First-principles data

Compound, Symmetry, Theory, Formation energy referenced to the I-42m phases of Cu2ZnSnS4 and Ag2ZnSnS4 [meV atom⁻¹]
CuAgZnSnS4, I-4, DFT-HSE06, 6.777